Simulation summary

* monoclinic Ba8NBi4F (C2/m, #12), +0.5% [001] uniaxial strain: LDA energy relative to the unstrained cell 0.175 meV/atom, uniaxial stress, positive in tension 0.317 GPa
* InS, 2D sheet, uniaxial strain of +1.5% parallel to the shortest primitive vector: PET-OMAD-S (machine-learned potential) energy relative to the unstrained cell 0.975 meV/atom, uniaxial stress, positive in tension 0.689 N/m
* rhombohedral BiAlO3 (R3c), +5.4% shear strain between [0001] and [1-100]: PET-OMAD-S (machine-learned potential) energy relative to the unstrained cell 6.547 meV/atom, shear stress 3.387 GPa
* tetragonal BaCaTi2O6 (P4/mmm, #123), ε_biax = +1.5% in the (110) plane: PBE energy relative to the unstrained cell 5.428 meV/atom, mean in-plane stress, positive in tension 4.861 GPa
* SnSb2Se2Te2, 2D sheet, uniaxial Δa/a0 = +3.2% at fixed transverse dimensions, with a the shortest lattice vector: r2SCAN energy relative to the unstrained cell 5.641 meV/atom, uniaxial stress, positive in tension 2.613 N/m
* nichromite (NiCr2O4), -1.5% [001] uniaxial strain: MACE-MPA-0 (machine-learned potential) energy relative to the unstrained cell 1.295 meV/atom, uniaxial stress, positive in tension -2.526 GPa
* rhombohedral ScInN2 (R-3m, #166), ε_biax = +2.4% in the (0001) plane: PBEsol energy relative to the unstrained cell 17.47 meV/atom, mean in-plane stress, positive in tension 9.634 GPa
* 2H-WSe2 (P63/mmc), -3% biaxial strain in the (0001) plane: GFN1-xTB (tight binding) energy relative to the unstrained cell 22.78 meV/atom, mean in-plane stress, positive in tension -6.802 GPa
* zinc-blende InAs, ε_biax = +2.4% in the (111) plane: r2SCAN+D3(BJ) energy relative to the unstrained cell 11.59 meV/atom, mean in-plane stress, positive in tension 2.708 GPa
* WSSe (P-6m2), +2.4% biaxial strain in the (0001) plane, other dimensions held: r2SCAN+D3(BJ) energy relative to the unstrained cell 18.27 meV/atom, mean in-plane stress, positive in tension 6.013 GPa
* rhombohedral B5AlN6 (R3, #146), +2% [0001] uniaxial strain: PBE energy relative to the unstrained cell 5.276 meV/atom, uniaxial stress, positive in tension 12.49 GPa
* SnGeSSe, 2D sheet, under an in-plane biaxial strain of +1%: PBEsol energy relative to the unstrained cell 1.399 meV/atom, mean in-plane stress, positive in tension 0.568 N/m
* rhombohedral Sn2GeSi (R3m, #160), ε_biax = +1.2% in the (0001) plane: PBEsol energy relative to the unstrained cell 3.110 meV/atom, mean in-plane stress, positive in tension 1.458 GPa
* rhombohedral SiSn (R3m, #160), ε_biax = -0.5% in the (0001) plane: PBEsol (remark: doubtful) energy relative to the unstrained cell 0.425 meV/atom
* RuCuAl2 (Cmme), -2.4% uniaxial strain along [100]: MACE-MPA-0 (machine-learned potential) energy relative to the unstrained cell 8.231 meV/atom, uniaxial stress, positive in tension -8.422 GPa
* tetragonal Co2Pd3Si10 (I4/mmm, #139), +1.6% biaxial strain in (001), no Poisson relaxation: MACE-MPA-0 (machine-learned potential) energy relative to the unstrained cell 6.615 meV/atom, mean in-plane stress, positive in tension 4.251 GPa
* orthorhombic MgPb2S2Se (Imm2, #44), ε_biax = +1.5% in the (100) plane: PBE energy relative to the unstrained cell 3.244 meV/atom, mean in-plane stress, positive in tension 1.446 GPa
* TiMo2Si2C5 (R3m), +4.5% uniaxial strain along [1-100], other dimensions held: SevenNet-0 (machine-learned potential) energy relative to the unstrained cell 20.62 meV/atom, uniaxial stress, positive in tension 12.29 GPa
* tetragonal TaW6 (I4/mmm, #139), ε_biax = +0.75% in the (001) plane: PET-MAD-S 1.6 (machine-learned potential) energy relative to the unstrained cell 2.239 meV/atom, mean in-plane stress, positive in tension 2.918 GPa
* marcasite FeS2, ε_biax = -1.5% in the (001) plane: PBE energy relative to the unstrained cell 7.126 meV/atom, mean in-plane stress, positive in tension -5.533 GPa
* wurtzite InSb (P63mc), +1% biaxial strain in the (11-20) plane, other dimensions held: MACE-MPA-0 (machine-learned potential) energy relative to the unstrained cell 2.018 meV/atom, mean in-plane stress, positive in tension 0.880 GPa
* rhombohedral In3Ga2P4As (R3m, #160), +0.75% [0001] uniaxial strain: PBE energy relative to the unstrained cell 0.460 meV/atom, uniaxial stress, positive in tension 0.845 GPa
* rhombohedral CdHgS2 (R3m, #160), +1% [11-20] uniaxial strain: WC energy relative to the unstrained cell 0.363 meV/atom, uniaxial stress, positive in tension 0.498 GPa
* PdAuSn8 (C222), -1.6% biaxial strain in the (010) plane: PBEsol (remark: doubtful) energy relative to the unstrained cell 3.995 meV/atom